Crystal	Symmetry	Method	Result
CuHg2GaTeS3	Cm	r2SCAN	avg. distance from Te to its 4 NNs 2.685 Å; avg. distance from S to its 4 NNs 2.459 Å
Cu2ZnGeTe3S	Cm	r2SCAN	avg. distance from Te to its 4 NNs 2.606 Å; avg. distance from S to its 4 NNs 2.314 Å
CrCu3Te2Se2	Cmm2	r2SCAN	avg. distance from Te to its 4 NNs 2.562 Å
Cd4Hg2Se2TeS3	C2	HSE06	avg. distance from Te to its 4 NNs 2.793 Å; avg. distance from S to its 4 NNs 2.576 Å